Simulation summary

We ran r²SCAN + one-dimensional multiphonon theory with HSE06 coupling on Ca substituting for Al in α-Al2O3 [R-3c] (total spin moment of 1 μB in the 0 charge state and 0 μB in the -1 charge state) (remark: from an extrapolated curve; near or past the s-wave limit, so it only shows fast capture; such values missed their lab check badly, and real capture can be far faster) and found that its direct NMP hole capture cross section, 300 K, charge state -1 is 6.6e-14 cm².

We ran transition-state theory on HSE06-D3(BJ)//r²SCAN+rVV10 on the reaction Mo(NtBu)2(NMe2)2 → Mo(NtBu)2(NMe2)* + NMe2* (Mo(NtBu)2(NMe2)2 = bis(tert-butylimido)bis(dimethylamido)molybdenum) on a-WO3 with 4.1 OH/nm² (W native oxide model) (1.46 nm² slab cell, gas phase at 10 Pa) (remark: r2SCAN+rVV10 missed its lab check on sticking probabilities; a lower path may exist; one patch of a glass that a learned potential made; the product can fall back, so it assumes a further step that takes 1 s; with estimated vibrations) and found that its log10(net TOF / s⁻¹) at 150 °C, without competing reactions is -1.7, its log10(net TOF / s⁻¹) at 250 °C, without competing reactions is -4.8, its log10(net TOF / s⁻¹) at 350 °C, without competing reactions is -6.9 and its log10(net TOF / s⁻¹) at 450 °C, without competing reactions is -8.4.

We ran RPBE//rev-vdW-DF2 on the dissociation of adsorbed CH3C(CH)NCCH2 into adsorbed CH3CCH and CH2CN on the Si-terminated CoSi2(111) surface and found that its activation energy from the adsorbed reactant is 1.23 eV.

When the reaction CCHCHCHC* → CCHCHCC* + H* on Al/Ir-terminated IrAl(110) is calculated with harmonic transition-state theory on RPBE//rev-vdW-DF2, the log10 k_fwd (s⁻¹) at 200 °C is -8.3, the log10 k_fwd (s⁻¹) at 300 °C is -4.5, the log10 k_fwd (s⁻¹) at 400 °C is -1.9 and the log10 k_b (s⁻¹ per site, unit coverages) at 300 °C is 1.2.

When gaseous Pb(OH) (name: hydroxolead) is calculated with binary-encounter-Bethe (BEB) theory on Hartree-Fock orbitals with an ωB97M-V threshold (remark: not checked against measurements; too low, as an outer core shell is left out), the total electron impact ionisation cross-section at 50 eV is 6.05 Å², the total electron impact ionisation cross-section at 70 eV is 6.10 Å², the total electron impact ionisation cross-section at 100 eV is 5.74 Å², the total electron impact ionisation cross-section at 200 eV is 4.39 Å², the total electron impact ionisation cross-section at 500 eV is 2.52 Å² and the total electron impact ionisation cross-section at 1000 eV is 1.52 Å².

When Zn on Si's site next to interstitial H in diamond cubic Si [Fd-3m] (charge 0, spin 1/2, about C1 symmetry, nucleus: Si with 4 Si at 2.36 to 2.37 Å, 7.77 Å from the atom with the most spin) is calculated with r²SCAN on HSE06 geometries (remark: probably depends on the cell's size; the isotropic part lacks core polarization), the isotropic hyperfine interaction with the ²⁹Si nucleus is -9.76 MHz and the axial spin-dipolar term b of the ²⁹Si A-tensor (A∥ = a_iso + 2b) is -3.47 MHz.

When interstitial Si in ZrSi [Cmcm] is calculated with RPBE + dilute-defect thermodynamics (remark: not checked against measurements), the low-T effective defect formation energy, E_f^eff, for the on-stoichiometry crystal is 4.32 eV.

We ran r²SCAN on an O atom (bonded to 4 Zn; 1.93 Å from the defect) at interstitial H (charge +1; as a hydroxyl; nearest metals Zn at 2.5 Å, Zn at 2.5 Å, Zn at 2.5 Å, Zn at 2.6 Å and Zn at 2.7 Å) in amorphous indium zinc oxide with an atomic In:Zn ratio of 1:5 (remark: not checked against measurements; a learned potential made the glass; without the cell's charged background, about 0.2 eV higher per unit of positive charge; with the core hole its sign may differ) and found that its initial-state oxygen 1s core-electron binding energy minus its mean value in the film without defects is 0.56 eV and its initial-state oxygen 1s core-electron binding energy minus that of the same atom without the defect is 0.23 eV.

When a C-site vacancy in 4H-SiC (cubic-like C lattice site (k), N↑ − N↓ = 1 at charge +1 and 0 at charge 0 (moments in μB), local-minimum but not lowest-energy structure at charge 0) is calculated with r²SCAN (remark: a lower electronic state was found; such energies were too low in their lab check), the vertical emission energy for recombination of a conduction band electron with the defect in charge state +1 is 0.53 eV, the vertical absorption energy for exciting an electron from the defect at charge 0 to the conduction band is 1.83 eV, the classical (Franck-Condon) emission energy for radiative hole capture at charge 0 is 0.78 eV and the vertical absorption energy for exciting a valence band electron to the defect at charge +1 is 2.08 eV.

When the reaction O-H* + Ru(EtCp)(dmpd) → O-Ru(dmpd)* + EtCpH (Ru(EtCp)(dmpd) = (2,4-dimethylpentadienyl)(ethylcyclopentadienyl)ruthenium) on a-SiO2 slab with 4.1 surface OH per nm² (1.45 nm² slab cell, gas phase at 10 Pa) is calculated with transition-state theory on optB88-vdW//r²SCAN+rVV10 (remark: r2SCAN+rVV10 missed its lab check on sticking probabilities; an approximate top, which may be no true saddle; one patch of a glass that a learned potential made; the saddle may be that of another motion; the slab has a lower form; with estimated vibrations), the log10 of the surface reaction rate constant relative to the adsorbed state, k in s⁻¹, T = 250 °C is 2.0.

When CH4 adsorbed at the bare (001) face of monoclinic HfO2 (molecularly adsorbed at 0.95 per nm²) is calculated with RPBE-D3//r²SCAN+rVV10 (remark: the surface is metastable, as it has a lower form), the binding energy to the surface (negative if bound) is -0.15 eV.

We ran DD-PBE0 + transition-state theory with r²SCAN prefactors on interstitial H in amorphous In-Ga oxide (In:Ga = 2:1) (180-atom sample no. 8) (remark: a learned potential made the glass; the activation energy is too high, to judge by measurements) and found that its common logarithm of the defect's diffusion coefficient in cm² s⁻¹, charge state +1, 100 °C is -19.6, its common logarithm of the defect's diffusion coefficient in cm² s⁻¹, charge state +1, 200 °C is -15.7, its common logarithm of the defect's diffusion coefficient in cm² s⁻¹, charge state +1, 300 °C is -13.2 and its common logarithm of the defect's diffusion coefficient in cm² s⁻¹, charge state +1, 400 °C is -11.4.

We ran HSE on Er substituting for Si in sinoite (Si2ON2) (remark: not checked against measurements) and found that its lowest value of q among the stable charge states is -1 e.

When Nb on Ga's site in wurtzite GaN [P63mc] (charge +2, no free-carrier scattering, 1e20 defects/cm³) is calculated with PBEsol (partly with r²SCAN force constants) + T-matrix and Boltzmann transport (remark: the same calculation in r2SCAN missed its lab check on dopants that give free carriers; the defect's scattering is probably a little low; from a small supercell, whose images affect the defect strongly), the average inverse phonon lifetime due to defects at 1 THz is 0.066 ns⁻¹, the average inverse phonon lifetime due to defects at 1.5 THz is 0.34 ns⁻¹, the average inverse phonon lifetime due to defects at 2 THz is 1.1 ns⁻¹, the average inverse phonon lifetime due to defects at 3 THz is 5.8 ns⁻¹, the average inverse phonon lifetime due to defects at 4 THz is 31 ns⁻¹ and the average inverse phonon lifetime due to defects at 6 THz is 32 ns⁻¹.

We ran transition-state theory on optB88-vdW//r²SCAN+rVV10 on the reaction Mo(PhEt)2 → Mo(PhEt)* + PhEt (Mo(PhEt)2 = bis(ethylbenzene)molybdenum) on AlN(0001), with NH2 on three in four of the top Al atoms and NH3 on the rest (1.00 nm² cell, gas at 10 Pa) (remark: r2SCAN+rVV10 missed its lab check on sticking probabilities; a lower path may exist; a structure isn't fully relaxed; from a constrained structure, not a true saddle; the polar slab has an unscreened field; with estimated vibrations) and found that its log10(net TOF / s⁻¹) at 150 °C, without competing reactions is -7.9, its log10(net TOF / s⁻¹) at 250 °C, without competing reactions is -7.0, its log10(net TOF / s⁻¹) at 350 °C, without competing reactions is -6.3 and its log10(net TOF / s⁻¹) at 450 °C, without competing reactions is -5.8.

We ran DFT-LDA on magnesium- and titanium-codoped wurtzite AlN, with 25% and 25% of cation sites occupied, respectively (zero stress, single Al24Mg12Ti12N48 SQS, lowest-energy unconstrained switching path found, 48 f.u. reversed) (remark: not checked against measurements; its saddle is one of uniform reversal) and found that its transition-state energy for polarization switching, relative to the initial polar state is 16.7 meV per formula unit.

When an O atom (bonded to 2 In and 2 Zn; 3.14 Å from the defect) at an O vacancy (charge 0; the missing O was bonded to 2 In and 1 Zn; nearest metals In at 1.8 Å, In at 1.9 Å, Zn at 2.0 Å, Ga at 3.0 Å and Zn at 3.4 Å) in a-InGaZnO4 model prepared by cooling at 3 K/ps is calculated with r²SCAN (remark: not checked against measurements; a learned potential made the glass; with the core hole its sign may differ), the initial-state oxygen 1s core-electron binding energy minus its mean value in the film without defects is 0.21 eV and the initial-state oxygen 1s core-electron binding energy minus that of the same atom without the defect is -0.13 eV.

When S-doped Σ11 (332)[1-10] symmetric tilt grain boundary in fcc Cu (1 solute atom per 1.20 nm²) is calculated with RPBE (remark: the same calculation in r2SCAN missed its lab check), the lowest segregation energy, referenced to a substitutional site in bulk Cu (negative values favour segregation) is -0.58 eV.

When AgMo6Te6 [C2/m] (r2SCAN structure, axes b < c < a) is calculated with PBEsol + Boltzmann transport with a constant mean free path (remark: the same calculation in r2SCAN missed its lab check; without dispersion, so weakly bound layers or chains may lie too far apart; the mean Hall coefficient's sign depends on the scattering that is assumed; so anisotropic that a polycrystal's value can lie far from the mean), the orientationally averaged weak-field ordinary Hall coefficient at 295 K is 6.36 ×10⁻¹⁰ m³/C.

When Hf0.5Zr0.5O2, polar orthorhombic phase (Pca21) (Hf16Zr16O64 SQS (one configuration), (111) film strained biaxially by +3%, collective polarization reversal with role reversal of polar and spacer layers) is calculated with r²SCAN (remark: the same calculation in r2SCAN+rVV10 missed its lab check; another path to the same state is lower; real films switch at far lower fields), the forward-switching intrinsic E_c, from the steepest gradient of the energy–polarization path is 8.5 MV/cm and the backward-switching intrinsic E_c, from the steepest gradient of the energy–polarization path is 8.3 MV/cm.

When a substrate-free ZrO2 film 6 cation layers thick, cut parallel to the (100) plane of the antipolar Pbca crystal (indexing cell 10.1 Å × 5.3 Å × 5.1 Å, O-to-NH substitution density of 1 per 27 Å² per side) is calculated with one-shot HSE06 on r²SCAN+rVV10 orbitals and geometries (remark: not checked against measurements; sensitive to the arrangement of H; the k-mesh can miss a band edge), the two-surface average ionization energy (IE) is 6.28 eV, the EA (average of both surfaces) is 2.40 eV and the theoretical bandgap (counting any surface states) is 3.88 eV.

We ran PBE0-D3(BJ)/SMD//B3LYP-D4 on the aqueous cleavage of the Hf-O bond of Hf(OH)3-OTi(OH)3 (a cluster model of doped or mixed HfO2) by H3PO4 (explicit solvation by 3 further H2O, 1 mol dm⁻³ etchant, mechanism in which the metal first coordinates the new ligand) (remark: this method missed its lab check; the change with temperature is unreliable; the metal has fewer neighbors than in many solids, so may react far more easily than its film; the metal may hold too few waters; ωB97M-V's barriers on metals are below measured ones; forms with a further bridge, which can be much lower, were left out) and found that its log10 of the per-bond transition state theory rate in s⁻¹ at 80 °C in 1 M etchant is 2.0 and its log10 of the per-bond transition state theory rate in s⁻¹ at 160 °C in 1 M etchant is 3.8.

We ran optB88-vdW//r²SCAN+rVV10 on the reaction HfCl4 → HfCl3* + Cl* on La2O3(0001) (hexagonal, hydroxylated, 10.0 OH/nm²) (1.20 nm² surface unit cell) (remark: r2SCAN+rVV10 missed its lab check on barriers; other bonds change too; the slab has a lower form; the surface has many forms, and lower ones may exist) and found that its ΔE_TS (vs. separated reactants) is -2.91 eV.

When the gas-phase reaction Zn(NEtMe)2 + NH3 → Zn(NH2)(NEtMe) + HNEtMe is calculated with ωB97M(2)//PBE0-D3(BJ) (remark: not checked against measurements), the enthalpy of reaction at 298 K is -0.8 kJ mol⁻¹.